First-principles data

## Ti6CN5 (space group C2/m), (100)-plane biaxial strain: -1%
PBEsol results
atomic volume: 9.3 Å³/atom